Simulation summary

We ran SevenNet-l3i5 (machine-learned potential) on Pb2Mg2TeSSe2 [P-1] and found that its cell volume per atom is 26.2 Å3/atom.

When Ir2Fe [C2/m] is calculated with MACE-MPA-0 (machine-learned potential) (remark: not the ground state), the cell volume per atom is 13.6 Å3/atom.

We ran PET-MAD-S 1.6 (machine-learned potential) on BaTeSe2 [P4mm] and found that its cell volume per atom is 31.8 Å3/atom.

We ran PET-OMAD-S (machine-learned potential) on Sc3PdAl3Si2 [P-62m] and found that its cell volume per atom is 16.8 Å3/atom.